DFT results

DFT (r2SCAN) run on CaCd₂Fe(SO₄)₄ (Pm, monoclinic) (remark: the magnetic order is undecided) finished: net magnetization = 0.17 μB/atom
DFT (r2SCAN) run on IrMoO4 (P21) finished: net magnetization = 0.00 μB/atom
DFT (r2SCAN) run on Mg₂BN₂Cl (C2/c, monoclinic) finished: net magnetization = 0.00 μB/atom
r2SCAN+rVV10 run on K2AgPdBr6 (P21/c) (remark: the magnetic order is undecided) finished: net magnetization = 0.07 μB/atom